r2SCAN+U predicts that Ba4CoNbO8 [Cmmm] (at 300 K) has a force from third-order IFCs as % of that from second-order IFCs at classical thermal displacements of 15, a Γ_4ph as a percentage of Γ_total for heat-carrying phonons of 7 and a percentage contribution of tunneling to thermal conductivity of 8.